DFT results

- WS2, sheet, +1.5% biaxial strain in its plane: DFT-PBEsol (remark: without LO-TO splitting) highest optical phonon frequency at Γ 431 1/cm
- monoclinic HfSnSi2O8 (Pm): HSE06@PBE calculated min. direct gap 4.283 eV
- rhombohedral Cu3SbSe4 (R3m), at 4.5 GPa: revTPSS DOS within ~0.2 eV of EF 0.537 states/eV per atom
- orthorhombic ZrNiSi2 (Pmn2_1): DFT-PBE DOS within ~0.2 eV of EF 0.291 states/eV per atom
- orthorhombic W5Mo2 (Fmmm), +2.25% biaxial strain in the (100) plane: EAM (force field) volume 16 Å^3/atom
- trigonal InBN2 (P3m1), on the lattice of GaBN2: DFT-r2SCAN hole eff. mass (directional harmonic avg.) 0.684 m_0
- cubic CaHgBi (F-43m): PET-MAD-S 1.6 (machine-learned potential) volume 31 Å^3/atom
- rhombohedral NaBa3BiO6 (R-3c), -1% uniaxial strain along [1-100]: MACE-MPA-0 (machine-learned potential) ΔE vs. the undeformed cell 0.482 meV per atom, stress along the uniaxial loading direction (positive for tension) -0.853 GPa